SiO2/Si(001) system with nitrogen incorporation, Si dangling bond (backed by three Si, a model of the Pb1 centre) (charge -1; 0.3 Å into the Si from the interface; nearest its centre are Si at 0.0 Å, Si at 2.3 Å and Si at 2.4 Å) in a stack by PBEsol on HSE06 geometries (remark: atoms' shifts narrowly missed their lab check; one small model of the interface) -> defect-induced initial-state ΔE_B(Si 2p) for one atom at a distance of 0.0 Å from the defect center -1.18 eV, defect-induced initial-state ΔE_B(Si 2p) for one atom at a distance of 2.3 Å from the defect center -0.51 eV, defect-induced initial-state Si 2p binding-energy shift for one atom 2.4 Å from the defect center (lower-valued of 2 site types at that distance) -0.63 eV, defect-induced Si 2p core-level binding energy shift (initial-state approximation, single atom at 2.4 Å from the defect centre, higher-valued of 2 groups there) -0.54 eV, defect-induced initial-state ΔE_B(O 1s) for one atom at a distance of 3.2 Å from the defect center -0.68 eV, defect-induced initial-state ΔE_B(O 1s) for one atom at a distance of 3.4 Å from the defect center -0.34 eV